| crystal | symmetry | system | theory | remark | result |
|---|---|---|---|---|---|
| MgZr4Cu | P4/mmm, No. 123 | (110) surface plane, t_film = 8.8 Å | DFT (r2SCAN) | doubtful: the average over energy may be far from the value at the Fermi level itself, and can even change the other way | electronic density of states near the Fermi level (within about 0.2 eV) 1.024 states/eV per atom |
| NbCo3 | R-3m, No. 166 | - | SevenNet-l3i5 (machine-learned potential) | - | average volume per atom 12.1 Å³/atom |
| PbGeSn2Se3Te | Amm2 | - | r²SCAN+rVV10 | - | formation enthalpy -0.36 eV per atom |
| Zr2Ir2GaAl | Amm2, No. 38 | - | DFT (r2SCAN) | - | average volume per atom 17.1 Å³/atom |
| Cu2HgSnTe4 | I-42m, No. 121 | Co incorporated on the Sn sublattice, 1-in-4 replacement | DFT (r2SCAN) | doubtful: the moment doesn't fit the electron count, so bands are partly filled on this k-mesh | total magnetization of the cell 1.859 μB; largest local spin magnetic moment μ_spin 2.119 μB |
| Fe2Al3 | I4/mmm, No. 139 | - | PBEsol+SOC | - | electronic density of states near the Fermi level (within about 0.4 eV) 0.888 states/eV per atom; largest local spin magnetic moment μ_spin 0.171 μB; maximum absolute site-resolved orbital moment m_orb 0.011 μB |
| MoPtNi2 | I4/mmm | (100) surface, 9.3 Å film | DFT (PBEsol) | - | surface formation energy 2.75 J m⁻² |
| tetragonal CsAgCl2 | - | (001) surface plane, t_film = 9.7 Å | hybrid DFT (HSE06) | - | mean nearest-neighbour (NN) spacing 2.856 Å; film thickness t from the outermost nuclear positions 7.032 Å; shortest interatomic distance 2.516 Å |